{"formula": "cubic ZrHg3", "sg": "Pm-3m, cubic", "xc": "GGA-PBEsol", "rigidity modulus [GPa]": 29, "Young's modulus of elasticity [GPa]": 78}
{"formula": "orthorhombic BaCu2Te2", "sg": "Pnma, orthorhombic", "xc": "r²SCAN", "rigidity modulus [GPa]": 22, "Young's modulus of elasticity [GPa]": 59}